DFT results

With LAK ΔSCF on r²SCAN geometries, we obtain for a Ga atom (with a share of the trapped electrons; neighbours O at 1.88, 1.95 and 1.97 Å; nearest metal Zn at 2.40 Å; 5.83 Å from the defect) at interstitial H (charge -1; as a hydroxyl; nearest metals Zn at 2.2 Å, Zn at 2.4 Å, Zn at 2.5 Å, Zn at 2.6 Å and Zn at 2.7 Å) in amorphous Ga-Zn mixed oxide with a molar Ga-to-Zn ratio of 1:2 (remark: not checked against measurements; a learned potential made the glass; metals trap two of the electrons, and in HSE06 such forms are almost never as stable as charge +1; includes a lasting rearrangement of the glass; without the cell's charged background, about 0.2 eV higher per unit of positive charge) a core-electron binding energy shift ΔCEBE of Ga 2p from the Ga mean in the defect-free film of -0.54 eV.